{"formula": "regular O site near the interface between amorphous InGaZnO4 and amorphous HfO2 on top of it", "case": "2.7 Å into the amorphous InGaZnO4 from interface 1, total charge +1, reaction: O-H → H on another O, sought towards the channel's middle", "xc": "HSE06 + transition-state theory with a kT/h prefactor", "remark": "one path at one site in one model; may include a change elsewhere in the stack; not checked against measurements", "common logarithm of the forward rate coefficient in s⁻¹, with zero-point correction, at 125 °C": 4.8, "common logarithm of the forward rate coefficient in s⁻¹, with zero-point correction, at 400 °C": 8.3, "common logarithm of the zero-point-corrected back-reaction rate in s⁻¹ at 125 °C": 10.0, "common logarithm of the zero-point-corrected back-reaction rate in s⁻¹ at 400 °C": 11.4}
{"formula": "amorphous 1:1:2 indium-gallium-zinc oxide", "case": "In atom (bonded to 6 O; 3.66 Å from the defect) at an O vacancy holding two H (charge 0; as two H on metals; the missing O was bonded to 1 In, 1 Ga and 2 Zn; nearest metals In at 1.9 Å, Zn at 2.4 Å, Zn at 2.4 Å, Ga at 2.7 Å and Zn at 3.4 Å)", "xc": "DFT (r2SCAN)", "remark": "such values missed their lab check, which had only other elements; a learned potential made the glass; includes a lasting rearrangement of the glass", "¹¹⁵In NQCC (C_Q) [MHz]": 230, "EFG asymmetry parameter η": 0.50}
{"formula": "gas-phase dissociative ionization e⁻ + TeCl(NMe2) → Te(NMe2)⁺ + Cl + 2 e⁻", "xc": "PBE0-D3(BJ)//ωB97X-D3(BJ)", "remark": "not checked against measurements", "reaction threshold energy from thermochemistry at 0 K [eV]": 10.24}
{"formula": "β-Si3N4 (0001) surface with NH2 and NH densities of 6.0 and 6.0 nm⁻², respectively", "case": "reaction N-H* + SiMe3(OMe) → N-SiMe3* + MeOH (first ligand exchange), 1.50 nm² slab cell", "xc": "r²SCAN+rVV10", "bond distance of the new Si-N bond in the product state [Å]": 1.72}
{"formula": "AlN(0001) surface terminated by NH2 on three quarters of the top Al and by NH3 on the remaining quarter", "case": "reaction N-H* + HfCp(OMe)3 → N-Hf(C5H5)(OMe)2* + MeOH (HfCp(OMe)3 = (cyclopentadienyl)trimethoxohafnium), cell footprint 1.00 nm², gas pressure set to 10 Pa", "xc": "transition-state theory on r²SCAN+rVV10", "remark": "this method missed its lab check on sticking probabilities; a lower path may exist; the polar slab has an unscreened field", "log10 of the net rate per site in s⁻¹ at 150 °C, ignoring competing reactions": -11.1, "log10 of the net rate per site in s⁻¹ at 250 °C, ignoring competing reactions": -10.0, "log10 of the net rate per site in s⁻¹ at 350 °C, ignoring competing reactions": -9.2, "log10 of the net rate per site in s⁻¹ at 450 °C, ignoring competing reactions": -8.7}
{"formula": "substitutional defect Sn_Hf in an unsupported 1T-HfSe2 sheet one monolayer thick", "xc": "dielectric-dependent range-separated hybrid r²SCAN", "lowest-energy charge state for a mid-gap Fermi level [e]": 0.00, "highest thermodynamically stable charge state [e]": 0.00, "stable charge state, min. [e]": -2}
{"formula": "gaseous InH2(OiPr)⁺", "case": "doublet, cation of: dihydrido(isopropoxo)indium", "xc": "ωB97X-D3(BJ)", "zero-point vibrational energy [eV]": 2.961}
{"formula": "Re", "sg": "P6_3/mmc, hexagonal", "case": "Sb substituting for Re at the I2 intrinsic stacking fault on (0001)", "xc": "DFT (r2SCAN)", "QTAIM charge of Sb in the site adjacent to the fault plane [e]": 0.10, "nearest-neighbour distance of Sb at the site closest to the fault plane [Å]": 2.856, "Bader charge of Sb far from the fault [e]": 0.06, "Sb nearest-neighbour distance far from the fault plane [Å]": 2.812, "relaxation volume far from the fault [Å3]": 4.8}
{"formula": "rutile TiO2", "case": "W substitutional on Ti (W_Ti), charge +1, spin 1/2, about D2h symmetry, nucleus: Ti with 6 O at 1.94 to 2.00 Å, 3.6 Å from the atom with the most spin, mean of 4 alike", "xc": "hybrid DFT (HSE06)", "remark": "hardly checked against measurements for such a metal", "isotropic hyperfine parameter a for ⁴⁷Ti [MHz]": -4.06, "anisotropic HFCC b(⁴⁷Ti) in A∥ = A_iso + 2b [MHz]": -0.57}
{"formula": "Si(100)-(2×1), with one OH and one H on each dimer, and every OH on the same side of the row", "case": "surface Si atom (bonded to 3 Si, and to F of the adsorbate; 2.8 Å below the adsorbate-free surface's top heavy atom; one of 2 alike) beside reacted ClF3 (split into Cl (on Si) and 3 × F (on Si)), coverage 0.85 per nm²", "xc": "HSE06 ΔSCF on r²SCAN+rVV10 geometries", "remark": "other products may be lower", "Si 2p3/2 core-level binding energy (CLBE, from the surface's pre-adsorption vacuum level, aligned to one measured peak) [eV]": 104.66, "ΔEB(Si 2p3/2) relative to the substrate line [eV]": 0.98}
{"formula": "isolated Al⁰–I⁰ atom pair", "case": "lowest state found, referenced to the free atoms", "xc": "scalar-relativistic LDA", "remark": "not checked against measurements", "E_int at R = 0.25 Å [eV]": 7355.7, "E_int at R = 0.3 Å [eV]": 4901.0, "E_int at R = 0.35 Å [eV]": 3399.4, "E_int at R = 0.4 Å [eV]": 2397.8, "E_int at R = 0.45 Å [eV]": 1735.9, "E_int at R = 0.5 Å [eV]": 1289.7}
{"formula": "[Hf(O2)(OH)4(H2O)]2− in water", "case": "pentagonal bipyramidal, singlet, ligand bound by 2 O; ligand, in any protonation state: peroxide", "xc": "B3LYP-D4/C-PCM with 12 explicit outer waters", "mean hafnium–ligand oxygen bond length [Å]": 2.106, "average Hf–O distance to the hydroxo ligands [Å]": 2.144, "average Hf–OH₂ bond length [Å]": 2.338, "H-bond count with outer waters (solute as donor)": 5, "no. of H-bonds accepted from outer H₂O": 11}